DFT results

A (0001) slab of KGeP (P6₃mc) was studied in r2SCAN+rVV10, where its E_surf equals 0.60 J m-2. Within r²SCAN, a (221) slab of β′-ZnAg is found to have an E_surf of 1.09 J m-2. A (001) slab of CuY₂Si (Amm2) was studied in r2SCAN+rVV10, where its E_surf equals 1.01 J m-2. A (111) slab of OsTcTi₂ (Fm3̄m) was studied in r²SCAN, where its E_surf equals 3.09 J m-2. A (011̄1) slab of Pt₂YLi₃ (P3̄m1) was studied in r²SCAN, where its E_surf equals 0.87 J m-2. A (103) slab of Pd₄Sr₃Sb₄ (Immm) was studied in r²SCAN, where its E_surf equals 0.73 J m-2. A (100) slab of wurtzite-derived ZnSiN₂ was studied in r2SCAN+rVV10, where its E_surf equals 2.38 J m-2. A (21̄0) slab of In₆Bi₁₇YO₃₆ (P1) was studied in r²SCAN, where its E_surf equals 0.36 J m-2. A (111) slab of AuCa (Cmcm) was studied in r²SCAN, where its E_surf equals 0.67 J m-2. A (110) slab of ThBa₂O₄ (Pbca) was studied in r²SCAN, where its E_surf equals 0.73 J m-2. A (210) slab of NiMoB₂ (Pnma) (NSP calculation) was studied in r²SCAN, where its E_surf equals 2.57 J m-2. A (010) slab of NbCu₂KSe₄ (Ama2) was studied in r²SCAN, where its E_surf equals 0.13 J m-2. The (110) surface of RbPN2 (I-42d) was studied in r2SCAN+rVV10, where its E_surf equals 1.23 J m-2. A (010) slab of Y₁₅FeO₃₂ (Cm) was studied in r²SCAN, where its E_surf equals 1.27 J m-2. Within r²SCAN, a (211) slab of AlBi₁₂O₂₀ (I23) is found to have an E_surf of 0.46 J m-2. Within r2SCAN+D4, the (001) surface of orthorhombic GeS (Pnma) is found to have an E_surf of 0.33 J m-2.